DFT results

optB88-vdW//rev-vdW-DF2 predicts that CCC adsorbed on Si-terminated tetragonal MoSi2(112) (remark: the same calculation in rev-vdW-DF2 missed its lab check; the surface itself rearranges) has a formation energy referenced to gas-phase CH₄ and H₂ of 5.11 eV.
r2SCAN+rVV10 gives a Hf atom (bonded to 3 N and 5 C, and to O of the surface) of intact adsorbed HfCp(NMe2)3 on O(2×2)/Ru(0001) surface with hcp-site O at 1/4 ML coverage (coverage 0.99 × 10¹⁴ cm⁻²) a shortest Hf–N bond length of 2.08 Å, a maximum bond distance r_max(Hf–N) of 2.36 Å, a shortest Hf–C bond length of 2.51 Å, a maximum bond distance r_max(Hf–C) of 2.57 Å, a bond length between adsorbate Hf and surface O of 2.16 Å and a vertical distance above the highest heavy atom of the adsorbate-free surface of 2.1 Å.
transition-state theory on r2SCAN+rVV10 gives the reaction MoOF3* + H2 → MoHF3(OH)* on methyl-functionalized amorphous SiO₂ representing SiOCH (Si-CH₃ density 2.8 nm⁻², OH density 1.4 nm⁻²) after the surface reaction O-H* + MoOF₄ → O-MoOF₃* + HF (A = 1.45 nm², P = 10 Pa) (remark: not checked against measurements; one patch of a glass that a learned potential made; the adsorbed and transition states count from slightly different forms of the surface; the reference surface relaxed to a lower form; the slab may have a lower form; with estimated vibrations) a log10 of the first-order pre-exponential factor for reaction of the adsorbed species in s⁻¹ at 250 °C of 11.3 and a log10[k(250 °C)/s⁻¹] for the adsorbed precursor state reacting of -8.8.
r2SCAN on r2SCAN+rVV10 geometries gives a C atom (bonded to 3 H and C; one of 3 alike) of intact adsorbed GaEt3 on TiN(111) covered by 2/3 ML O + 1/3 ML OH, both on the N sites that continue the bulk lattice (coverage 1.08 × 10¹⁴ cm⁻²) (remark: an idealized termination) a ground-state Bader charge of C of -0.04 e and an initial-state C 1s CLS range over like atoms (max − min) of 0.10 eV.
r2SCAN with a full core hole predicts that an O atom (neighbours Zn at 1.92 Å (which has 4 O), Zn at 1.95 Å (5 O), Zn at 1.98 Å (4 O), In at 2.09 Å (5 O)) in a-InZnO (In:Zn = 1:1) (pristine structure from quench run 3, 1 eV line broadening, absolute energy scale set by the measured peak of ZnO) (remark: not checked against measurements; a learned potential made the glass) has an absorption cross-section at the only O K-edge peak of 1.07 Mb.
B3LYP-D4/C-PCM predicts that the first transition state for Si–N bond cleavage in Si(CH₃)₂(NH₂)-NHSiH₃ (SiCN cluster model) by HF in water (3 further explicit waters, etchant at 1 mol/L, associative path; at this point: Si-F forms) has an interatomic distance r(Si-N) for the bond to the departing group of 1.721 Å, an imaginary frequency magnitude of 94 1/cm, a bond-forming Si–F distance of 2.504 Å and an angle of the bond being formed to the leaving-group bond of 82 deg.
hybrid DFT (HSE06) predicts that diffusion of interstitial S in hafnia (space group Pca2₁, no. 29) (path: the lowest for long-range travel along one line, charge -2) (remark: a rival form or path lies close; not checked against measurements) has a lowest eigenvalue of the saddle-point elastic dipole tensor relative to the orientation-averaged ground state (positive for lattice expansion) of -10.8 eV, a ΔP2 (ΔP1 ≤ ΔP2 ≤ ΔP3), principal values of the saddle-point elastic dipole minus the orientation-averaged ground-state dipole, positive = expansive of 0.6 eV and a largest eigenvalue of ΔPij = Pij(saddle) − ⟨Pij(ground state)⟩ averaged over orientations (positive for lattice expansion) of 7.9 eV.
DFT (r2SCAN) predicts that an O atom (bonded to 3 In and 1 Zn; 2.66 Å from the defect) at an O vacancy (charge 0; the missing O was bonded to 3 In and 1 Ga; nearest metals Ga at 1.6 Å, In at 1.9 Å, In at 2.4 Å, In at 2.4 Å and Ga at 3.5 Å) in amorphous In-Ga-Zn oxide (In:Ga:Zn = 2:1:2) (remark: not checked against measurements; a learned potential made the glass; with the core hole its sign may differ) has an initial-state O 1s core-level shift (CLS) from the mean O binding energy in the defect-free film of 0.88 eV and a ΔEB(O 1s, initial state) with respect to the same site in the defect-free cell of 0.38 eV.
DFT (PBEsol) gives interstitial Al in Al2Ca (space group Fd-3m) (remark: not checked against measurements) an effective formation energy at 300 °C and exact stoichiometry of 2.98 eV.
rev-vdW-DF2 gives Ir(111) with adsorbed SiF(CH₃)₃ (remark: this method missed its lab check) an adsorption energy ΔE_ads (exothermic negative) of -0.41 eV and a formation energy ΔEf with respect to gaseous CH₄, SiH₄, HF and H₂ of -1.12 eV.
ωB97X-D3(BJ) gives the ligand redistribution SnCl₄(g) + Al(C₂H₅)₃(g) → Sn(C₂H₅)Cl₃(g) + Al(C₂H₅)₂Cl(g) a bond length r(Sn–Cl) (reactant 1, reacting bond) of 2.28 Å, a Mayer bond index for the Sn-Cl bond that reacts in the first reactant of 1.04, a Hirshfeld stockholder charge of the first reactant's tin atom of 0.56 e, a bond distance d(Al–C) (reactant 2, reacting bond) of 1.96 Å, a MBO(Al–C) for the reacting bond in the second reactant of 1.03 and an aluminum partial charge in reactant 2 (Hirshfeld scheme) of 0.57 e.
r2SCAN-D4/SMD//B3LYP-D4 gives aqueous Ge–H oxidation of Ge, modeled by the cluster Ge(GeH₃)₂(OH)-H, with HO₂⁻ as the oxidizing agent (3 additional explicit water molecules, 1 M etchant, single-step oxidation) (remark: this method missed its lab check; B3LYP-D4 and ωB97M-V disagree, so the saddle may be misplaced; ωB97M-V's barriers for Ge and SiGe are far above those from measured etch rates) an overall free-energy barrier ΔG‡ (25 °C, largest climb from the reactants or any earlier minimum) of 63.1 kJ/mol and a per-bond log10 TST rate (rate in s⁻¹) for 1 M etchant at T = 25 °C of 1.7.
LAK + Boltzmann transport with a constant mean free path predicts that YZn5 (space group P6/mmm) (r2SCAN structure) (remark: not checked against measurements) has a Δρ⊥/ρ0 (orbital, averaged over three axes, Bλ = 100 T·nm) of 2.3 %, a Δρ⊥/ρ0 (orbital, averaged over three axes, Bλ = 1000 T·nm) of 47 %, a longitudinal orbital magnetoresistance Δρ/ρ at Bℓ = 100 T nm, averaged over three axes of 1.1 % and a longitudinal orbital magnetoresistance Δρ/ρ at Bℓ = 1000 T nm, averaged over three axes of 19 %.
PBE0-D3(BJ)//ωB97X-D3(BJ) gives the gas-phase dissociative electron attachment e⁻ + TiCpBr → TiBr + Cp⁻ (remark: not checked against measurements) a 0 K thermochemical limit for the reaction of 2.82 eV.
DD-RSH-CAM gives Ba_Ge in ordered Ge₀.₂₅Si₀.₇₅ (space group P-4m2, no. 115) (alloy with ordered site occupancies) (remark: this charge state isn't settled) a shortest Ba–Si separation, defect charge +1 of 3.13 Å and a Ba displacement from the ideal lattice site, charge state +1 of 0.96 Å.
rev-vdW-DF2//r2SCAN+rVV10 predicts that HCl/GaSb(110), clean surface (molecularly adsorbed at 0.63 per nm²) (remark: the same calculation in r2SCAN+rVV10 missed its lab check) has an adsorbate binding energy Eb (more negative = stronger binding) of -0.40 eV.
r2SCAN-D4//ωB97X-D3(BJ) gives the gas-phase ion-pair formation e⁻ + NiCl2(OMe2) → NiCl2⁻ + Me2O⁺ + e⁻ (remark: not checked against measurements) a 0 K thermochemical limit for the reaction of 7.66 eV.
ωB97M-V//ωB97X-D3(BJ) gives gaseous Fe(C2H4)(CO)4⁺ (cation of: tetracarbonyl(ethylene)iron) a multiplicity of the electronic ground state of 2.
transition-state theory on r2SCAN+rVV10 predicts that the reaction [C5H7O2]* + Mo(NMe2)4 → NMe2* + [C5H7O2]Mo(NMe2)3* (Mo(NMe2)4 = tetrakis(dimethylamido)molybdenum) at a full inhibitor layer of acetylacetone (enol) (bound by Hacac → C5H7O2* + ½ H2; 3.3 per nm²) on bare Mo(110) (1.54 nm² cell, gas at 10 Pa) (remark: not checked against measurements; from a constrained structure, not a true saddle; the final products' energy is unknown; with estimated vibrations) has a log10 of the net turnover frequency in s⁻¹ at 150 °C, neglecting competing reactions of -50.0, a log10 of the net turnover frequency in s⁻¹ at 250 °C, neglecting competing reactions of -41.5 and a log10 of the net turnover frequency in s⁻¹ at 350 °C, neglecting competing reactions of -35.7.
transition-state theory on optB88-vdW//r2SCAN+rVV10 predicts that the reaction [C4H10O3P]H* + MoCl5 → [C4H10O3P]MoCl4* + HCl at a full inhibitor layer of butylphosphonic acid (bound by BuPO3H2 + OH* → PC4H10O3* + H2O; 4.5 per nm²), less one molecule per cell, on hydroxylated monoclinic ZrO₂(-111) facet bearing 4.5 bridging OH groups per square nanometer (A = 1.33 nm², P = 10 Pa) (remark: not checked against measurements; an unconfirmed saddle; the reference layer relaxed to a lower form; with estimated vibrations) has an Arrhenius activation energy of the reaction from the adsorbed state at 400 °C of 0.78 eV, a log10[k(400 °C)/s⁻¹] for the adsorbed precursor state reacting of 6.2 and a log10 of the reaction probability at 400 °C of -4.6.
r2SCAN+rVV10 predicts that nonpolar layered hexagonal Al₀.₇₅Sc₀.₂₅N in which the layers are held flat, calcium substitutes for 12.5% of the cations and 4.17% of the nitrogen sites are left empty to compensate (cell and ions relaxed to zero stress, single Al₃₀Sc₁₂Ca₆N₄₆ SQS cell) (remark: an electronic state is unsure) has an effective coordination number around Al of 4.3, a mean bond length at Al sites of 1.960 Å, an effective coordination number around Ca of 4.0, a mean bond length at Ca sites of 2.271 Å, an effective coordination number around Sc of 4.7 and a mean bond length at Sc sites of 2.127 Å.
transition-state theory on optB88-vdW//r2SCAN+rVV10 (no better than guessing on published processes) predicts that the initial uptake of tricarbonyl(trimethylenemethane)ruthenium after the inhibitor ethanol (100 Pa; a layer with a one-molecule gap in each cell wherever it stays) on bare Mo(110) versus amorphous SiO2 with 4.1 OH per nm² (precursor at 10 Pa) (remark: r2SCAN+rVV10 missed its lab check on sticking probabilities; first steps on ideal surfaces, not a film's selectivity; one patch of a glass that a learned potential made; the reference surface relaxed to a lower form; the slab has a lower form; this approach missed its lab check on selectivity; uptake on Mo(110) is rough) has a base-10 logarithm of the uptake rate on Mo(110) relative to SiO₂ at 150 °C of -7.7.
DD-PBE0 on HSE06 geometries gives a vacancy of Ge next to a vacancy of Ge in diamond-cubic Ge (space group Fd-3m) (at the measured lattice, charge -2, spin 1, about C2h symmetry, nucleus: Ge with 4 Ge at 2.45 to 2.46 Å, 6.71 Å from the atom with the most spin, mean of 2 alike) (remark: the ground state is unsure; probably depends on the cell's size) an atomic spin population (Voronoi partitioning) of 0.012 electrons.
r2SCAN+rVV10//rev-vdW-DF2 predicts that a Cp adlayer on Si-terminated Mo₃Si(110) (periodic surface cell of 2.03 square nanometres) (remark: not checked against measurements) has an E_f per adsorbate at 3.9 nm⁻² (average, referenced to CH₄(g) and H₂(g)) of 6.26 eV, an E_f per adsorbate at 4.4 nm⁻² (average, referenced to CH₄(g) and H₂(g)) of 6.38 eV, an E_f per adsorbate at 4.9 nm⁻² (average, referenced to CH₄(g) and H₂(g)) of 6.58 eV and an E_f per adsorbate at 5.9 nm⁻² (average, referenced to CH₄(g) and H₂(g)) of 6.82 eV.
detailed balance with unit sticking on RPBE//rev-vdW-DF2 predicts that Hacac adsorbed on Al-terminated RuAl(100) (Hacac: acetylacetone (enol)) (remark: the same calculation in rev-vdW-DF2 missed its lab check on binding energies; some starts fell apart, so it may be short-lived) has a log10(k_des/s⁻¹) at 200 °C of 5.9, a log10(k_des/s⁻¹) at 300 °C of 8.3 and a log10(k_des/s⁻¹) at 400 °C of 9.9.
DFT (r2SCAN) predicts that an Na atom inserted into amorphous Ta₅₀N₃₂O₁₈ (initial guess: largest voids, structure relaxed, mean across sites) (remark: not checked against measurements; a learned potential made the glass; the glass settled further at some sites) has an insertion energy relative to bulk Na of -0.97 eV.
ωB97M-V/SMD//B3LYP-D4 gives the aqueous cleavage of the Si-O bond of Si(CH3)(OH)2-OSiH3 (a cluster model of a low-k organosilicate) by HF with acetic acid (associative reaction path, 1 M etchant as a preformed complex, 3 added explicit waters) (remark: this method missed its lab check) an electronic energy of the reactant complex relative to the isolated reactants of -39.4 kJ/mol, an electronic energy of the Si–F bond-forming first transition state with respect to the separated reactants of -10.4 kJ/mol, an electronic energy of INT1 (adduct) relative to the isolated reactants of -21.9 kJ/mol, an electronic energy change from the isolated reactants to transition state 2 (hydrogen transfer) of -18.4 kJ/mol, an Eel(INT2, adduct) − Eel(separated reactants) of -47.1 kJ/mol and an electronic energy of the third transition state relative to the separated reactants (Si-O breaks and 2 H transfers) of 0.6 kJ/mol.
rev-vdW-DF2 on r2SCAN+rVV10 geometries gives one Bi atom on free-standing monolayer 1H-WSe2 with one W vacancy (remark: the same calculation in r2SCAN+rVV10 missed its lab check) a binding strength at the deepest site, measured from the isolated atom (positive if bound) of 3.10 eV, an ETS − E_free atom for penetration through the sheet of -0.82 eV, an energy relative to an adatom on the pristine sheet at its deepest site of -2.77 eV and an energy at the top of the pass-through path measured from the adatom state on the pristine monolayer of -0.49 eV.
ωB97M-V/SMD//B3LYP-D4 gives the intermediate in the aqueous cleavage of the Si-H bond of Si(SiH3)2(OH)-H (a cluster model of silicon) by F⁻ (3 further explicit waters, etchant at 1 mol/L, associative path; at this point: adduct) a Wiberg bond index of the Si–H bond to the leaving group of 0.90, a q_IAO(central Si) of 0.74 e, an IAO charge on the leaving H of -0.17 e and a Wiberg bond index of the newly formed Si–F bond of 0.31.
r2SCAN+rVV10 predicts that an unsupported 6-cation-layer (001) slab cleaved from ferroelectric o-Hf₀.₅Zr₀.₅O₂ (Pca21) (polar axis c, Hf and Zr in alternate planes, with 2 × (F⁻ added on the positive face and O replaced by F on the negative face) per 26 Å² cell, faces named by its polarization as cut) (remark: not checked against measurements; the film left that phase as it relaxed, and what it became depends on the search) has a distance between cation planes 1 and 2, counting from the positively polarised side of 2.592 Å, a distance between cation planes 2 and 3, counting from the positively polarised side of 2.599 Å, a distance between cation planes 3 and 4, counting from the positively polarised side of 2.608 Å, a distance between cation planes 4 and 5, counting from the positively polarised side of 2.598 Å and a distance between cation planes 5 and 6, counting from the positively polarised side of 2.592 Å.
r2SCAN+rVV10 predicts that one He atom in amorphous GeS2 (at one cell's lowest site, centred 3.11 Å from the nearest atom of the undisturbed glass, closest contact He to S 3.15 Å, at rest) (remark: a learned potential made the glass) has a Bader atomic charge Q(He) of -0.02 e, a maximum host-atom displacement of 0.04 Å and a strain energy stored in the glass of 0.00 eV.
HISS predicts that V_O + F near the interface of a-SiO₂ on a-InGaZnO₄ (d_int = 3.1 Å (in a-InGaZnO₄, from interface #2)) (remark: one site in one model; shallow levels aren't counted) has an equilibrium charge state over the entire bandgap of amorphous InGaZnO₄ of 1 e.